compound & symmetry & system & theory & remark & Ga nearest-neighbour distance at the dislocation core (q = 0) [Å] & Loewdin partial charge of the gallium atom at the dislocation core, for overall defect charge 0 [e] & separation between the most favourable binding site and the centre of the dislocation core in charge state 0 [Å] & excess Voronoi cell volume in the defect-free core at its preferred segregation site (charge state 0) [%] \\
\hline
GaAs & F-43m & Ga on As's site at the Ga core of the Lomer edge dislocation, Burgers vector 1/2⟨110⟩, line along ⟨110⟩, glide plane (001), core structure: 5/7 ring, one defect per 16.0 Å of line & DFT-r2SCAN & the crystal between the cell's cores is strongly sheared & 2.39 & -0.13 & 5.7 & -0.9 \\